Calculated properties

ordered Mg0.75Cd0.25Te [P-43m], K at the Mg position, ordered alloy / r2SCAN+rVV10 (remark: this charge state isn't settled) / shortest K–Te bond length, q = 0 3.18 Å / off-center displacement of K (charge state 0) 0.50 Å